Cs₈Sb₂Se [Immm] / r2SCAN+rVV10 / volume 48 Å³/atom
FeNbF₆ [P1̄] / r2SCAN+U / elastic constant (C24) -16.3 GPa / elastic constant (C25) 1.1 GPa / elastic constant (C26) 4.2 GPa / elastic constant (C34) 0.0 GPa / elastic constant (C35) -0.3 GPa / elastic constant (C36) 1.6 GPa
Ag₈BiSe₆ [R3̄] / DFT-r2SCAN / absorption of a small sphere in water (400 to 700 nm) 8.7 μm²/μm³ / absorption of a small sphere in water (700 to 1350 nm) 1.3 μm²/μm³
Ca₈Bi₅As [I4̄] / r2SCAN+rVV10 / states at Fermi level with spin-orbit coupling 0.35 per eV per atom